Calculated properties

compound; system; theory; remark; result
Cl/Si(111) (initially one Cl atop each surface Si) with 5.2 × 10¹⁴ cm⁻² of the Cl replaced by F; recoil ejection of F from the surface, outward normal impulse on the fluorine atom, bound to 1 surface silicon atom and recessed 0.45 Å from the highest atom, 1.15 nm² simulation cell at 0 K; r2SCAN; this method missed its lab check on differences between elements' cohesive energies; energy cost of removing a neutral fluorine atom with all atomic positions fixed 5.73 eV
amorphous Si3N4 with 4.3×10¹⁴ cm⁻² NH2 and 4.3×10¹⁴ cm⁻² NH; "reaction N-H* + Mo(NMe2)4 → N-Mo(NMe2)3* + HNMe2 (Mo(NMe2)4 = tetrakis(dimethylamido)molybdenum) at a full inhibitor layer of acetylacetone (enol) (bound by Hacac + NH2* → C5H7O2* + NH3; 3.4 per nm²), less one molecule per cell,, surface cell area 1.16 nm², p = 10 Pa"; transition-state theory on r²SCAN+rVV10; "not checked against measurements; its edge-sharing tetrahedra may be unusually reactive; its electronic state is in doubt; one patch of a glass that a learned potential made; the slab has a lower form; with estimated vibrations"; "log10 of the net rate per site in s⁻¹ at 150 °C, for this reaction in the absence of competing ones -34.2; log10 of the net rate per site in s⁻¹ at 250 °C, for this reaction in the absence of competing ones -28.2; log10 of the net rate per site in s⁻¹ at 350 °C, for this reaction in the absence of competing ones -24.1"
few-layer WS2 (5 layers, stacked AbA BaB AbA BaB AbA); stacking order: bottom → top, anions: uppercase; HSE06 on r²SCAN+rVV10 geometries; not checked against measurements; "absolute Γ-point VBM position (referenced to the vacuum above) -5.537 eV; VBM weight on layer 1 from the bottom 6 %; VBM weight on layer 2 from the bottom 26 %; VBM weight on layer 3 from the bottom 37 %; VBM weight on layer 4 from the bottom 26 %; VBM weight on layer 5 from the bottom 6 %"
amorphous InGaZnO4; Ga atom (bonded to 4 O at 1.86 to 1.93 Å), defect-free, quenched sample 4; HSE06 on r²SCAN geometries; "such values missed their lab check; a learned potential made the glass"; nuclear quadrupole coupling constant C_Q of ⁷¹Ga 15.0 MHz